B4CoFe3Y4 [P-4m2] by PBEsol+DMFT at 600 K with a fixed double counting, paramagnetic → energy gap from paramagnetic DMFT 0.0 eV, m*/m_band (DMFT) 1.54, Sommerfeld coefficient γ per formula unit from DMFT 56.0 mJ/(mol K²), largest equal-time local moment along one axis in DMFT 1.91 μ_B, largest long-lived local moment along one axis in paramagnetic DMFT 0.81 μ_B
MnNTa [P4/nmm], double counting: following, bands: r2scan, kelvin: 600 by r²SCAN+DMFT at 600 K, paramagnetic → energy gap from paramagnetic DMFT 0.0 eV, DMFT persistent local moment 0.89 μ_B, equal-time local moment from DMFT 2.01 μ_B
CoGaNb4Te4 [Ibam], double counting: fixed, bands: pbesol, kelvin: 600 by PBEsol+DMFT at 600 K with a fixed double counting, paramagnetic → energy gap from paramagnetic DMFT 0.0 eV, m*/m_band (DMFT) 1.67, Sommerfeld coefficient γ per formula unit from DMFT 20.2 mJ/(mol K²), largest long-lived local moment along one axis in paramagnetic DMFT 0.78 μ_B, largest equal-time local moment along one axis in DMFT 1.74 μ_B
MnTa3Ti4 [Im-3m], double counting: fixed, bands: r2scan, kelvin: 600 by r²SCAN+DMFT at 600 K with a fixed double counting, paramagnetic → energy gap from paramagnetic DMFT 0.0 eV, m*/m_band (DMFT) 1.50, Sommerfeld coefficient γ per formula unit from DMFT 53.6 mJ/(mol K²), DMFT persistent local moment 1.76 μ_B, equal-time local moment from DMFT 2.63 μ_B
Fe2Ni3Zn [Cmmm], double counting: fixed, bands: r2scan, kelvin: 600 by r²SCAN+DMFT at 600 K with a fixed double counting, paramagnetic → energy gap from paramagnetic DMFT 0.0 eV, largest long-lived local moment along one axis in paramagnetic DMFT 2.30 μ_B, largest equal-time local moment along one axis in DMFT 2.59 μ_B
CuMnS4 [P21/c], double counting: following, bands: r2scan, kelvin: 600 by r²SCAN+DMFT at 600 K, paramagnetic → energy gap from paramagnetic DMFT 0.0 eV, largest long-lived local moment along one axis in paramagnetic DMFT 4.26 μ_B, largest equal-time local moment along one axis in DMFT 4.36 μ_B
TiW3 [Immm] by r²SCAN+DMFT at 600 K with a fixed double counting, paramagnetic → energy gap from paramagnetic DMFT 0.0 eV, m*/m_band (DMFT) 1.05, Sommerfeld coefficient γ per formula unit from DMFT 7.1 mJ/(mol K²), largest equal-time local moment along one axis in DMFT 1.56 μ_B, largest long-lived local moment along one axis in paramagnetic DMFT 0.10 μ_B
Co2TiIn [Fm-3m], double counting: fixed, bands: pbesol, kelvin: 600 by PBEsol+DMFT at 600 K with a fixed double counting, paramagnetic → energy gap from paramagnetic DMFT 0.0 eV, m*/m_band (DMFT) 1.99, Sommerfeld coefficient γ per formula unit from DMFT 30.0 mJ/(mol K²), largest long-lived local moment along one axis in paramagnetic DMFT 0.49 μ_B, largest equal-time local moment along one axis in DMFT 1.60 μ_B